Simulation summary

Li on Ga's site next to Sc on Ga's site in wurtzite GaN (P63mc) (charge -2, Cs symmetry) was studied in RPBE at r2SCAN's lattice, where its mean separation of the defect's lithium atom from 4 neighbouring nitrogen atoms equals 1.997 angstrom.